Ba₂Ir₃O₈(110) in C2/m, 16.7 Å thick film | DFT (LDA) | mean density of states in a window of roughly ±0.2 eV centred on EF: 0.535 states/eV per atom
Ta₈BP₃ in P422 | SCAN+rVV10 | mean density of states in a window of roughly ±0.4 eV centred on EF: 0.496 states/eV per atom